Task: estimate the PBEsol result for O diffusion along the Σ7(321)[-111] STGB in fcc Ir (remark: the same calculation in r2SCAN missed its lab check).
Answer: interstitial O migration energy along [-111] 0.72 eV and interstitial O migration energy along [1-45] 1.27 eV

Q: What does rev-vdW-DF2 give for O diffusion in bulk Cu (remark: the same calculation in r2SCAN missed its lab check)?
A: The O interstitial migration energy barrier is 0.51 eV.

Q: What does PBEsol give for diffusion of O along the (10-11)[1-210] symmetric tilt GB in hcp Ti (remark: the same calculation in r2SCAN missed its lab check)?
A: The interstitial O migration energy along [1-210] is 1.89 eV and the interstitial O migration energy along [10-1-2] is 2.08 eV.

Q: What does PBEsol give for interphase-boundary diffusion of O along coincidence-matched Ru(0001)/Ti-terminated TiN(111) (16:13 heterointerface supercell, azimuthal angle 13.9°, misfit strain of 0.3% and 0.3% accommodated in TiN) (remark: the same calculation in r2SCAN missed its lab check; an idealized interface)?
A: The interstitial O migration energy along [2-1-10] is 1.78 eV and the interstitial O migration energy along [01-10] is 1.78 eV.